DFT-PBEsol run on ScTa2VRu4 (P4/mmm) finished: atomic volume = 15 A^3/atom